Computed values

compound, space group, theory, maximum ρλ over the transport axes [×10⁻¹⁶ Ω m²]
ErPt, Pnma, DFT-r2SCAN, 23.0
Pd3CuZn6, P21/m, DFT-r2SCAN, 15.7